Q: What does PBE0-D3(BJ)//ωB97X-D3(BJ) give for the gas-phase dissociative electron attachment e⁻ + GeH3(NHMe) → GeH3⁻ + NHMe (remark: not checked against measurements)?
A: The thermochemical threshold Eth(0 K) is 1.55 eV.

Task: estimate the r2SCAN-D4//ωB97X-D3(BJ) result for the gas-phase ion-pair formation e⁻ + AlMe(OH) → Al(OH)⁺ + CH3⁻ + e⁻ (remark: not checked against measurements).
Answer: thermochemical threshold Eth(0 K) 10.38 eV

Task: estimate the B2GP-PLYP-D3(BJ)//ωB97X-D3(BJ) result for the dipolar dissociation (DD) channel e + C2H5Br → H⁻ + [CH2BrCH2]⁺ + e (gas phase, rearranged cation) (parent molecule: bromoethane) (remark: not checked against measurements).
Answer: thermochemical threshold Eth(0 K) 11.24 eV

Task: estimate the B2GP-PLYP-D3(BJ)//ωB97X-D3(BJ) result for the gas-phase dissociative ionization e⁻ + AuMe(CNMe) → Au(CNMe) + CH3⁺ + 2 e⁻ (CNMe: methyl isocyanide) (remark: not checked against measurements).
Answer: thermochemical threshold Eth(0 K) 13.27 eV

Task: estimate the B2GP-PLYP-D3(BJ)//ωB97X-D3(BJ) result for the gas-phase dissociative ionization e⁻ + GaMe3(OMe2) → GaMe2(OMe2) + CH3⁺ + 2 e⁻ (remark: not checked against measurements).
Answer: thermochemical threshold Eth(0 K) 13.07 eV

Q: What does PBE0-D3(BJ)//ωB97X-D3(BJ) give for the gas-phase dissociative electron attachment e⁻ + SnH3(NHtBu) → SnH2(NHtBu)⁻ + H (remark: not checked against measurements)?
A: The thermochemical threshold Eth(0 K) is 1.14 eV.

Q: What does r2SCAN-D4//ωB97X-D3(BJ) give for the gas-phase dissociative ionization e⁻ + RhCp(CO)(OH2) → Rh(CO)(OH2)⁺ + Cp + 2 e⁻ (remark: not checked against measurements; a ground state's spin is unsure)?
A: The thermochemical threshold Eth(0 K) is 10.06 eV.

Q: What does B2GP-PLYP-D3(BJ)//ωB97X-D3(BJ) give for the gas-phase dissociative ionization e⁻ + WO2(OiPr)2 → WO(OiPr)2 + O⁺ + 2 e⁻ (remark: not checked against measurements)?
A: The thermochemical threshold Eth(0 K) is 20.77 eV.